[HSE06 on r2SCAN geometries] non-crystalline InGaZnO4 formed by cooling at 3 kelvin per picosecond, O atom (bonded to 1 In and 3 Zn; 2.66 Å from the defect) at interstitial H (charge -1; as H on metal; nearest metals Zn at 1.6 Å, Zn at 1.8 Å, Ga at 2.8 Å, Ga at 3.0 Å and In at 3.1 Å) (remark: such values missed their lab check; a learned potential made the glass; usually not the lowest form at this charge): ¹⁷O C_Q = -3.13 MHz